Simulation summary

| compound | symmetry | method | remark | E − E(R3c ordering) [meV atom⁻¹] |
|---|---|---|---|---|
| GaAlO3 | R-3 | PBE0 | doubtful: it includes the strain energy of another functional's geometry | 12.43 |